Simulation summary

crystal, space group, case, functional, max. atomic spin moment ms [μB]
NiRb₂Cl₅, "I4mm, No. 107", -, WC, 0.691
V₂Y₂O₇(110) slab, "C2/m, No. 12", 16.0 Å film, r2SCAN+D3(BJ), 1.270